At the r²SCAN+rVV10 level, an Al atom (bonded to 3 C, and to 3 W of the surface) of intact adsorbed AlEt3 on adsorbate-free W(110) (coverage 0.88 × 10¹⁴ cm⁻²) (remark: at best metastable, as a reacted form is lower) shows a shortest Al–C bond length of 1.99 Å, a distance from Al to its farthest bonded C neighbor of 2.16 Å, a shortest adsorbate–surface Al–W distance of 2.63 Å, a max. Al-W bond length (adsorbate-substrate) of 2.70 Å and a height z (z = 0 at the top heavy atom of the adsorbate-free surface) of 2.1 Å.